Computed values

According to r2SCAN + Kubo-Greenwood on PBEsol geometries, hafnium atoms randomly occupying aluminum lattice sites in AlNi (Pm-3m) (mean over directions with stationary atoms, defect-to-lattice-site ratio 11.8:100, or 24% of the aluminum positions) (remark: not fully relaxed) has a residual resistivity of 74.4 μΩ cm and a residual resistivity per defect concentration of 6.3 μΩ cm per % of sites.

According to LDA + Kubo-Greenwood on PBEsol geometries, molybdenum atoms randomly occupying titanium lattice sites in NTi (Fm-3m) (mean over directions with stationary atoms, defect-to-lattice-site ratio 2.9:100, or 6% of the titanium positions) has a residual resistivity of 18.0 μΩ cm and a residual resistivity per defect concentration of 6.2 μΩ cm per % of sites.

According to r2SCAN + Kubo-Greenwood on PBEsol geometries, molybdenum atoms randomly occupying rhodium lattice sites in Rh (Fm-3m) (12.0 defects per 100 lattice sites, static lattice, directionally averaged) has a residual resistivity of 25.2 μΩ cm and a residual resistivity per defect concentration of 2.1 μΩ cm per % of sites.